{"formula": "vertical heterostructure of one SnSe2 monolayer on one polar α-In2Se3-type In2Te3 monolayer", "case": "30°-twisted 2×2-on-√3×√3 heterostructure, misfit strain in the polar layer, its octahedral side in contact, its dipole directed away from SnSe2", "xc": "optB86b-vdW", "remark": "not checked against measurements", "VB edge position relative to E_vac on the upper side [eV]": -5.862, "CBM energy referenced to the top-surface vacuum level [eV]": -5.432}